Within HISS+SOC, CaB2HfO6 (R-3c) (remark: without LO-TO splitting) is found to have a highest zone-center phonon of 1305 cm⁻¹.
Within DFT (r2SCAN), the calcium copper platinum nitride Ca$_{2}$CuPtN (P4/mmm) (remark: without LO-TO splitting) is found to have a highest zone-center phonon of 710 cm⁻¹.
Within WC, the rubidium indium hydride Rb$_{2}$InH$_{5}$ (I4mm) (remark: without LO-TO splitting) is found to have a highest zone-center phonon of 1560 cm⁻¹.
the magnesium gallium carbide Mg$_{3}$GaC (Pm$\bar{3}$m) was studied in hybrid DFT (HSE06) (remark: without LO-TO splitting), where its highest zone-center phonon equals 559 cm⁻¹.
intermetallic HfAg (P4/nmm) was studied in DFT-PBEsol (remark: without LO-TO splitting), where its highest zone-center phonon equals 166 cm⁻¹.
In2BiAs (I-42d) was studied in DFT (LDA) (remark: without LO-TO splitting), where its highest zone-center phonon equals 215 cm⁻¹.
Within DFT-PBEsol, the rubidium cadmium indium chloride RbCdInCl$_{6}$ (P312) (remark: without LO-TO splitting) is found to have a highest zone-center phonon of 262 cm⁻¹.
Within DFT (r2SCAN), the lithium strontium copper oxide LiSr$_{2}$CuO$_{4}$ (P4/mmm) (remark: without LO-TO splitting) is found to have a highest zone-center phonon of 595 cm⁻¹.
Within PET-MAD-S 1.6+D3(BJ) (machine-learned potential), NaAgSe (Cmme) (remark: doubtful: it relaxed to a cell whose proportions differ from the given one's by over 8%; without LO-TO splitting) is found to have a highest zone-center phonon of 245 cm⁻¹.
Within DFT-PBEsol, ordered Mg$_{0.5}$Hg$_{0.5}$SnP$_{2}$ (I$\bar{4}$) (remark: without LO-TO splitting) is found to have a highest zone-center phonon of 362 cm⁻¹.
Within r2SCAN+D3(BJ), ordered In$_{0.25}$Al$_{0.25}$Ga$_{0.5}$Te$_{0.25}$Se$_{0.75}$ (Cm) (+1.6% biaxial strain in the (100) plane) (remark: without LO-TO splitting) is found to have a highest zone-center phonon of 371 cm⁻¹.
Within DFT (LDA), the vanadium oxide V$_{2}$O (P$\bar{3}$m1) (remark: without LO-TO splitting) is found to have a highest zone-center phonon of 529 cm⁻¹.
Al2 B1 In1 Sb4 (Amm2) was studied in DFT (r2SCAN) (remark: without LO-TO splitting), where its highest zone-center phonon equals 469 cm⁻¹.
Within DFT-PBEsol, intermetallic Fe$_{2}$Mn$_{3}$Ni (C2/m) (on the lattice of Fe2Pd3Ni) (remark: without LO-TO splitting) is found to have a highest zone-center phonon of 228 cm⁻¹.
Within DFT-PBEsol, ZnWN2 (P63/mmc) (remark: without LO-TO splitting) is found to have a highest zone-center phonon of 731 cm⁻¹.
CsBaF3 (R3c) (on the lattice of FrBaF3) was studied in DFT (r2SCAN) (remark: without LO-TO splitting), where its highest zone-center phonon equals 367 cm⁻¹.
the thallium indium bromide TlIn$_{3}$Br$_{4}$ (Cmmm) was studied in DFT-PBEsol (remark: without LO-TO splitting), where its highest zone-center phonon equals 98 cm⁻¹.
intermetallic Ta$_{2}$Pb (I4/mmm) was studied in PET-MAD-S 1.6 (machine-learned potential) (remark: without LO-TO splitting), where its highest zone-center phonon equals 145 cm⁻¹.
Within SevenNet-l3i5 (machine-learned potential), MnP-type PtSi (-1.5% biaxial strain in the (100) plane) (remark: without LO-TO splitting) is found to have a highest zone-center phonon of 362 cm⁻¹.
Within DFT-PBEsol, Ge1 Hf1 S2 (R$\bar{3}$m) (on the lattice of HfSnS2) (remark: without LO-TO splitting) is found to have a highest zone-center phonon of 330 cm⁻¹.
Within DFT (r2SCAN), ordered CuIn$_{0.5}$Ga$_{0.5}$S$_{2}$ (I$\bar{4}$) (on the lattice of Cu2InGaSe4) (remark: without LO-TO splitting) is found to have a highest zone-center phonon of 384 cm⁻¹.
Hf3TiC4 (Pmmm) was studied in DFT-PBEsol (remark: without LO-TO splitting), where its highest zone-center phonon equals 705 cm⁻¹.
ordered Sr$_{0.5}$Ca$_{0.5}$Cl (R$\bar{3}$m) was studied in hybrid DFT (HSE06) (remark: without LO-TO splitting), where its highest zone-center phonon equals 192 cm⁻¹.
Within DFT (r2SCAN), the niobium sulfide NbS (P$\bar{6}$m2) (+2% biaxial strain in the (10-10) plane, other dimensions held) (remark: without LO-TO splitting) is found to have a highest zone-center phonon of 332 cm⁻¹.
Within DFT-PBEsol, the nickel zinc carbide Ni$_{6}$Zn$_{2}$C (Fm$\bar{3}$m) (remark: without LO-TO splitting) is found to have a highest zone-center phonon of 701 cm⁻¹.
the sodium silver gallium telluride NaAgGa$_{2}$Te$_{4}$ (I$\bar{4}$) was studied in DFT (r2SCAN) (remark: without LO-TO splitting), where its highest zone-center phonon equals 206 cm⁻¹.
Within PET-OMAD-S (machine-learned potential), intermetallic NbPtAl$_{2}$ (P4/mmm) (remark: without LO-TO splitting) is found to have a highest zone-center phonon of 344 cm⁻¹.
Al3 Ga1 N3 P1 (Cm) (+3% biaxial strain in the (010) plane, other dimensions held) was studied in DFT (r2SCAN) (remark: without LO-TO splitting), where its highest zone-center phonon equals 626 cm⁻¹.
intermetallic YPt$_{2}$Zn (P4/mmm) was studied in DFT (r2SCAN) (remark: without LO-TO splitting), where its highest zone-center phonon equals 208 cm⁻¹.
Within DFT-PBEsol, intermetallic WMo$_{2}$ (P$\bar{1}$) (-3% biaxial strain in the (010) plane) (remark: without LO-TO splitting) is found to have a highest zone-center phonon of 281 cm⁻¹.
the manganese cobalt silicide MnCoSi$_{4}$ (P4/mmm) was studied in DFT-PBEsol (remark: without LO-TO splitting), where its highest zone-center phonon equals 524 cm⁻¹.
Within DFT (r2SCAN), Sr2ZnO3 (Pnma) (remark: without LO-TO splitting) is found to have a highest zone-center phonon of 530 cm⁻¹.